DFT results

When ullmannite-type IrSbSe (space group #198) is calculated with DFT-r2SCAN, the mean atomic volume is 20.1 Å³ per atom.

We ran AMSET (on r²SCAN's bands) on HgTeO3 (space group P-1) and found that its electron mobility in the cell is 7.9 cm²/Vs and its hole mobility in the cell is 3.5 cm²/Vs.

When tetragonal Sb2SnTi5 (space group #140) (temperature: 300) is calculated with Boltzmann equation in PBEsol (remark: without scattering by electrons; metallic, and in good metals electrons carry most of the heat; the lattice part leaves out scattering by electrons, so may be too high), the average lattice thermal conductivity at 300 K from the Boltzmann transport equation (PBEsol) is 3.39 W m⁻¹ K⁻¹, the phonon thermal conductivity κph in the direction where it is lowest, from the Boltzmann equation with the PBEsol functional at 300 K is 3.16 W m⁻¹ K⁻¹ and the max/min anisotropy ratio of κ_lat at 300 K from Boltzmann transport calculations using the PBEsol functional is 1.11.

We ran DFT-HSE06 on triclinic Bi14CrO24 (space group #1) and found that its calculated smallest valence-to-conduction band separation at the same k-point is 3.24 eV.